Crystal; Symmetry; Method; Optical absorption coefficient for vertical transitions at a wavelength of 589 nm [per μm]
Li2V2Se3S; P3m1; r²SCAN shifted to the HSE06 gap; 30